Formula; Space group; Method; Result
Cd2SeS; Cmmm; DSH+SOC; calculated band gap 2.39 eV
Ba3Pt3Al2ZnIn3; Cm; DFT-PBEsol; volume 25.9 Å³ per atom
AgGa2PTe2; I-4m2; PBE0+SOC; volume 26.9 Å³ per atom
MgZn4Se3Te2; R3m; DFT (r2SCAN); "density 5.003 g/cm³; mean distance to the nearest neighbour 2.502 Å; lattice constant a 4.180 Å; lattice constant c 51.19 Å; mean distance from the Zn site to its 4 nearest neighbours 2.547 Å"